DFT results

We ran PBEsol on B32 LiCd(111) surface (3.9 Å film) and found that its average DOS within approximately ±0.2 eV of the Fermi level is 0.527 states/eV per atom.

We ran PBE on niobium(IV) carbide (NbC) [#216] and found that its average DOS within approximately ±0.2 eV of the Fermi level is 0.501 states/eV per atom and its average Fermi velocity is 5.297 10⁵ m/s.